rutile SnO2 in P42/mnm was studied in r²SCAN, where its electronic permittivity by r2SCAN equals 4.12. In experiments on it, the electronic permittivity is 4 (rutile).